First-principles data

C8H9N3O (P-1) was studied in r2SCAN+rVV10, where its mean Bader effective charge Q$_B$ of C equals 0.54 e, its mean Bader effective charge Q$_B$ of H equals 0.08 e, its mean Bader effective charge Q$_B$ of O equals -1.25 e and its mean Bader effective charge Q$_B$ of N equals -1.27 e.

TlNpCl$_6$ (thallium neptunium chloride) (P-31c) was studied in r2SCAN+rVV10, where its net magnetic moment μ equals 0.25 μ_B/atom.

Within r²SCAN, intermetallic NbW$_2$Mo$_5$ (I4/mmm) is found to have a C$_{11}$ of 487 GPa, a C$_{12}$ of 166 GPa, a C$_{13}$ of 165 GPa, a C$_{33}$ of 486 GPa, a C$_{44}$ of 106 GPa and a C$_{66}$ of 107 GPa.

Within r²SCAN, LaCu$_6$Ge$_2$ (lanthanum copper germanide) (P4/mmm) is found to have a spectral width of the indefinite-permittivity range of 0.00 eV and an avg. Im ε$_{inter}$ for λ from 800 to 2500 nm of 33.

WPd4Au (Pmmm) was studied in r²SCAN, where its formation energy equals -0.08 eV/atom.

AgNb$_2$PS$_{10}$ (C2/c) was studied in HSE, where its calculated E$_g$^dir equals 2.24 eV and its bandgap calculated with spin–orbit coupling (SOC) equals 2.24 eV.

intermetallic ZrIr$_5$ (Cmmm) was studied in r²SCAN, where its DOS at the Fermi level equals 0.87 per eV per atom.

intermetallic RhAuBi$_4$ (C2/c) was studied in r2SCAN+rVV10, where its D(E$_F$) with spin-orbit interaction equals 0.38 per eV per atom.

intermetallic LiMg$_2$Rh (Fm-3m) was studied in r²SCAN, where its mean Bader effective charge Q$_B$ of Li equals 0.83 e, its mean Bader effective charge Q$_B$ of Mg equals 1.43 e and its mean Bader effective charge Q$_B$ of Rh equals -3.69 e.

Cs$_2$ReOCl$_5$ (I4mm) was studied in r2SCAN+rVV10 shifted to the HSE06 gap, where its RI (long-wavelength limit) equals 1.81, its optical dielectric constant equals 3.26, its refractive index at a wavelength of 589 nm equals 1.85, its long-wavelength birefringence equals 0.043, its double refraction for 589 nm light equals 0.052 and its direct absorption onset at α = 1 μm⁻¹ equals 4.14 eV.

Within r²SCAN, intermetallic Hf$_2$Fe$_3$Ga$_4$ (Fmmm) is found to have a Hf-5d N(E$_F$) per eV per Hf atom of 0.50, a Fe-3d N(E$_F$) per eV per Fe atom of 0.33, a Ga-4s N(E$_F$) per eV per Ga atom of 0.027 and a Ga-4p N(E$_F$) per eV per Ga atom of 0.19.

RbAg$_2$F$_3$ (rubidium silver fluoride) (Pmmn) was studied in r²SCAN, where its formation energy equals -1.72 eV/atom.